CGeSi3 (R3m)
functional: mBEEF
density of states within about 0.2 eV of the Fermi energy: 0.078 states/eV per atom

NbMo2Se2Te4 (P3m1), (0001) in-plane biaxial strain of -4.5%, no out-of-plane cell relaxation
functional: optB88-vdW
density of states within about 0.2 eV of the Fermi energy: 0.394 states/eV per atom

Si3C (R-3m)
functional: rVV10
density of states within about 0.2 eV of the Fermi energy: 0.196 states/eV per atom

AuCu2In intermetallic (Pmmm), at the lattice parameters of AuAg2In
functional: TPSS
density of states within about 0.2 eV of the Fermi energy: 0.319 states/eV per atom
average Fermi velocity: 11.01 10⁵ m/s

V3Ni2 intermetallic (I4/mmm)
functional: DFT (LDA)
density of states within about 0.2 eV of the Fermi energy: 0.932 states/eV per atom

Al2In2PAs3 (C2/m), +3.6% biaxial strain in the (001) plane
functional: DFT (PBEsol)
density of states within about 0.2 eV of the Fermi energy: 0.411 states/eV per atom
ΔE vs. the undeformed cell: 21.17 meV atom⁻¹
mean in-plane normal stress in the tension-positive convention: 4.594 GPa

NbTe2 (R3m)
functional: DFT (LDA)
density of states within about 0.2 eV of the Fermi energy: 0.976 states/eV per atom
average Fermi velocity: 2.483 10⁵ m/s

L12 Ni3Co (Pm-3m)
functional: WC
density of states within about 0.2 eV of the Fermi energy: 1.539 states/eV per atom
average Fermi velocity: 2.308 10⁵ m/s
spin polarisation in the vicinity of the Fermi level: -79.85 %
maximum atom-resolved spin moment: 1.720 μ_B
experimental value: Ni3Co (Fm-3m): ordered moment = 1.9 μB (for Co, neutron diffraction)

BaTa2P2 (I4/mmm)
functional: DFT (LDA)
density of states within about 0.2 eV of the Fermi energy: 0.403 states/eV per atom

In4AsBi3 (R3m), at the lattice parameters of Ga4AsBi3
functional: DFT (PBEsol)
density of states within about 0.2 eV of the Fermi energy: 0.079 states/eV per atom

CoNi2Ga3 intermetallic (P4/mmm)
functional: r²SCAN+rVV10
density of states within about 0.2 eV of the Fermi energy: 0.475 states/eV per atom

LaYRhPd intermetallic (Amm2)
functional: hybrid DFT (HSE06)
density of states within about 0.2 eV of the Fermi energy: 0.543 states/eV per atom
average Fermi velocity: 4.806 10⁵ m/s

Ga3BAsSb2P (Pm)
functional: DFT (PBEsol)
density of states within about 0.2 eV of the Fermi energy: 0.074 states/eV per atom
arithmetic mean of the Voigt and Reuss shear moduli: 42.41 GPa
VRH Young's modulus: 105.7 GPa
Hill-averaged Poisson ratio: 0.246
empirical-model Hv: 6.404 GPa
longitudinal sound speed in the polycrystalline material: 4.826 km s⁻¹

Ta3Nb4 (I4/mmm), -2.4% biaxial strain in the (001) plane, other dimensions held
functional: DFT (r2SCAN)
density of states within about 0.2 eV of the Fermi energy: 1.346 states/eV per atom
ΔE vs. the undeformed cell: 27.61 meV atom⁻¹
mean in-plane normal stress in the tension-positive convention: -10.71 GPa

CaHf2Ir2 intermetallic (I4/mmm), at the lattice parameters of CaNb2Ir2
functional: DFT (PBEsol)
density of states within about 0.2 eV of the Fermi energy: 0.663 states/eV per atom
intraband plasma frequency ωp (isotropic average): 3.849 eV
basal-plane Drude plasma energy ħω_p: 3.444 eV
Drude ħω_p (c-axis component): 4.553 eV
directionally averaged resistivity–mean free path product: 14.98 10⁻¹⁶ Ω m²
product of resistivity and electron mean free path in the ab plane: 18.03 10⁻¹⁶ Ω m²

In2Te (indium telluride) (R-3m), under an applied pressure of 2 GPa
functional: hybrid DFT (HSE06)
density of states within about 0.2 eV of the Fermi energy: 0.332 states/eV per atom

Sn2Si3C3 (Pm), on the lattice of Ge2Si3C3
functional: hybrid DFT (HSE06)
density of states within about 0.2 eV of the Fermi energy: 0.160 states/eV per atom

VPt2Se4Te2 (C2/m)
functional: SCAN+rVV10
density of states within about 0.2 eV of the Fermi energy: 0.267 states/eV per atom
spin polarisation in the vicinity of the Fermi level: 21.30 %
maximum atom-resolved spin moment: 1.817 μ_B

Ca2InGaN2 (P4mm), at 6 GPa
functional: DFT (r2SCAN)
density of states within about 0.2 eV of the Fermi energy: 0.126 states/eV per atom

Mo3Ni2 intermetallic (C2/m), at the lattice parameters of Fe3Ni2
functional: hybrid DFT (HSE06)
density of states within about 0.2 eV of the Fermi energy: 0.332 states/eV per atom

HfIrGe (hafnium iridium germanide) (P-6m2)
functional: mBEEF
density of states within about 0.2 eV of the Fermi energy: 0.618 states/eV per atom
average Fermi velocity: 4.469 10⁵ m/s

PdNi3Si4 (palladium nickel silicide) (Amm2), (100) plane strained biaxially by +2%
functional: r²SCAN+rVV10
density of states within about 0.2 eV of the Fermi energy: 0.270 states/eV per atom
ΔE vs. the undeformed cell: 5.641 meV atom⁻¹
mean in-plane normal stress in the tension-positive convention: 3.486 GPa

AgCuPS4 (I-4)
functional: hybrid DFT (HSE06)
density of states within about 0.2 eV of the Fermi energy: 0.527 states/eV per atom
arithmetic mean of the Voigt and Reuss shear moduli: 10.56 GPa
VRH Young's modulus: 29.16 GPa
elastic tensor component C11: 56.86 GPa
elastic tensor component C12: 32.31 GPa
elastic tensor component C13: 35.37 GPa

BaGaSiF (P4/nmm), at the lattice parameters of BaAlSiF
functional: v2-sregTM
remark: doubtful
density of states within about 0.2 eV of the Fermi energy: 0.106 states/eV per atom

BaTiAs2 (barium titanium arsenide) (P6_3/mmc), (0001) plane strained biaxially by +3.6%
functional: HISS
remark: doubtful
density of states within about 0.2 eV of the Fermi energy: 0.120 states/eV per atom

L12 TiPd3
functional: rVV10
density of states within about 0.2 eV of the Fermi energy: 0.725 states/eV per atom
average Fermi velocity: 1.840 10⁵ m/s

PdIn6 intermetallic (P4/mmm)
functional: hybrid DFT (HSE06)
density of states within about 0.2 eV of the Fermi energy: 0.381 states/eV per atom

Zr2SSeTe2 (P3m1), -2% biaxial strain in the (0001) plane
functional: hybrid DFT (HSE06)
density of states within about 0.2 eV of the Fermi energy: 0.126 states/eV per atom

B2 FeSi, (001) plane strained biaxially by +2%
functional: HISS
density of states within about 0.2 eV of the Fermi energy: 0.046 states/eV per atom
ΔE vs. the undeformed cell: 16.48 meV atom⁻¹
mean in-plane normal stress in the tension-positive convention: 13.22 GPa

Hf3Te2 (I4/mmm), +1.5% biaxial strain in the (001) plane, other dimensions held
functional: optB88-vdW
density of states within about 0.2 eV of the Fermi energy: 0.595 states/eV per atom
mean in-plane normal stress in the tension-positive convention: 3.046 GPa

ReNiPdSe6 (rhenium nickel palladium selenide) (P312)
functional: DFT (LDA)
density of states within about 0.2 eV of the Fermi energy: 0.786 states/eV per atom

Pt2Au intermetallic (Fd-3m)
functional: DFT (r2SCAN)
remark: doubtful
density of states within about 0.2 eV of the Fermi energy: 0.445 states/eV per atom